Simulation summary

## MnZnSn (P4/nmm)
HISS results
remark: not the ground state
density of states within about 0.2 eV of the Fermi energy: 0.272 states/eV per atom
spin polarization ratio near the Fermi energy: -8.38 %
maximum atom-resolved spin moment: 4.370 μB

## CaGe4O9 (C2), -0.5% biaxial strain in the (010) plane
LDA results
volume: 12 Å³/atom

## monoclinic Mg6Hf2ZrIn3 (C2/m), pressure: 2 GPa
LDA results
density of states within about 0.4 eV of the Fermi energy: 0.451 states/eV per atom

## hexagonal Mo4InC2As (P-6m2)
PET-OMAD-S (machine-learned potential) results
bulk modulus K: 183 GPa

## monoclinic P2S3 (P2_1/c), lattice fixed to that of As2S3
HISS results
computed band gap: 3.4 eV

## Ta3C2P (P63/mmc)
revTPSS results
volume: 12 Å³/atom

## monoclinic NbVC (P2_1/m)
PBEsol results
density of states within about 0.2 eV of the Fermi energy: 0.597 states/eV per atom
direction-averaged ωp: 3.079 eV
ρ × λ (directional average): 15.88 10⁻¹⁶ Ω m²

## InGa4P3As2 (R3m)
PET-OMAD-S (machine-learned potential) results
lowest zone-centre optic mode frequency (negative when imaginary): 39.24 cm^-1

## tetragonal GeSi4C5 (I-4)
HSEsol results
computed minimum direct band gap: 2.903 eV

## rhombohedral SnBi2Te4 (R-3m)
rVV10 results
E_f: -0.3 eV atom⁻¹
observed: formation enthalpy -170.5 kJ/mol (298 K, EMF)

## ScAu4In (Cmmm)
PET-OMat-S (machine-learned potential) results
lowest zone-centre optic mode frequency (negative when imaginary): 33.17 cm^-1

## CoCuAl2 (Pmc21)
PBEsol results
E_f: -0.3 eV atom⁻¹

## rhombohedral NaTlO2 (R3m)
PET-OMAD-S (machine-learned potential) results
lowest zone-centre optic mode frequency (negative when imaginary): 96.39 cm^-1

## SrCo2Al9 (P6/mmm)
r2SCAN results
300 K lattice-scattering resistivity in the basal plane: 16.23 micro-ohm cm
ρph(300 K) along c: 8.033 micro-ohm cm
electron-phonon coupling constant λ: 0.122
electronic mean free path at room temperature: 28.11 nm

## tetragonal Ta3W2V (P4/mmm)
LDA results
density of states within about 0.2 eV of the Fermi energy: 1.043 states/eV per atom

## CsRbCaFI3 (Imm2)
PBEsol results
remark: without LO-TO splitting
ω_max(Γ): 348 cm^-1

## Heusler ScCu2Ga
HISS results
computed band gap: 0.0 eV

## orthorhombic HfPdGeSi (Pmn2_1)
HSE06 results
density of states within about 0.2 eV of the Fermi energy: 0.298 states/eV per atom

## rhombohedral SrPtGe2 (R-3m)
MACE-MPA-0 (machine-learned potential) results
E_f: -0.7 eV atom⁻¹

## tetragonal CuMnAs (P4/nmm), ε_biax = -1% in the (001) plane
r2SCAN results
remark: not the ground state; doubtful: it relaxed to a cell whose proportions differ from the given one's by over 8%
net magnetization: 1.5 μ_B/atom

## TaZrCN (Pmm2)
PET-OMat-S (machine-learned potential) results
G_VRH: 144.9 GPa
isotropic Young's modulus in the Voigt–Reuss–Hill (VRH) scheme: 365.9 GPa
Poisson's ratio νH in the Hill approximation: 0.262
vL (polycrystal): 6.512 km/s
transverse elastic wave velocity in the polycrystal: 3.696 km/s
θD from the mean sound velocity: 539.5 K

## tetragonal MgHg4STe4 (I-4m2)
N12 results
volume: 33 Å³/atom

## hexagonal Zr3Ag2PdAl3 (P-62m)
HSE06 results
E_f: -0.5 eV atom⁻¹

## tetragonal Pd2MgCu3 (P4/mmm)
r²SCAN+SOC results
density of states within about 0.2 eV of the Fermi energy: 0.312 states/eV per atom